DFT results

1. PbSe₂Sn (R3̄m), uniaxial ε_[112̄0] = +3.6%, ε⊥ = 0: PET-OMat-S (machine-learned potential) E_strained − E_unstrained 8.101 meV/atom, axial stress under uniaxial loading (tensile positive) 2.427 GPa
2. Ba₂O₆SnZr (P4/mmm), -2.4% biaxial strain parallel to (110): SevenNet-0 (machine-learned potential) E_strained − E_unstrained 17.12 meV/atom, avg. in-plane stress (+ = tension) -7.930 GPa
3. MgO₃Zn₂ (P3m1), ε_biax = -3% in the (0001) plane, all other strains zero: DFT-PBEsol E_strained − E_unstrained 22.23 meV/atom, avg. in-plane stress (+ = tension) -10.64 GPa
4. MoNbP₃Ta (P3m1), +1% biaxial strain parallel to (0001): PET-MAD-S 1.6 (machine-learned potential) E_strained − E_unstrained 2.724 meV/atom, avg. in-plane stress (+ = tension) 2.814 GPa
5. Al₂GaO₆Sc (R3), ε_biax = +1.6% in the (112̄0) plane, all other strains zero: MACE-MPA-0 (machine-learned potential) E_strained − E_unstrained 6.707 meV/atom, avg. in-plane stress (+ = tension) 6.584 GPa
6. AlAs₆Ga₄In (Cm), +3.6% biaxial strain parallel to (001): PBE+D3(BJ) E_strained − E_unstrained 26.11 meV/atom, avg. in-plane stress (+ = tension) 4.606 GPa
7. BaSrTi2O6 (Amm2), +1.5% biaxial strain in the (001) plane: rigid-ion Morse (force field) (remark: doubtful) E_strained − E_unstrained 3.694 meV/atom, avg. in-plane stress (+ = tension) 3.107 GPa
8. Ti2N2O (Cmc21), +0.75% biaxial strain in the (010) plane: DFT-PBEsol E_strained − E_unstrained 0.801 meV/atom, avg. in-plane stress (+ = tension) 1.139 GPa
9. Bi₂Sb₂Se₃Te₃ (R3m), +2% biaxial strain parallel to (0001): PBE+D3(BJ) E_strained − E_unstrained 5.430 meV/atom, avg. in-plane stress (+ = tension) 1.442 GPa
10. Ga2AlP3 (P3m1), +2.4% biaxial strain in the (0001) plane, other dimensions held: MACE-MPA-0+D3(BJ) (machine-learned potential) E_strained − E_unstrained 15.21 meV/atom, avg. in-plane stress (+ = tension) 4.788 GPa
11. Sb2O3 (Fd-3m), +1% biaxial strain in the (001) plane, other dimensions held: r²SCAN+D3(BJ) E_strained − E_unstrained 0.293 meV/atom, avg. in-plane stress (+ = tension) 0.603 GPa
12. WTi2VO8 (Pmmm), -1.5% uniaxial strain along [100]: SevenNet-0 (machine-learned potential) (remark: doubtful: it relaxed to a cell whose proportions differ from the given one's by over 8%) E_strained − E_unstrained 1.584 meV/atom, axial stress under uniaxial loading (tensile positive) -2.988 GPa